Calculated properties

When Nb3Mo3GaGe (space group R3) (lattice fixed to that of Nb3Mo3SnGe) is calculated with r2SCAN meta-GGA, the mean nearest-neighbour distance is 2.622 Å and the ⟨d⟩ from the Ga site to its 12 NNs is 2.862 Å. When NiAgF4 (space group C2/m) (lattice fixed to that of PdAgF4) is calculated with DFT (PBEsol), the mean nearest-neighbour distance is 1.925 Å and the ⟨d⟩ from the Ni site to its 6 NNs is 2.014 Å.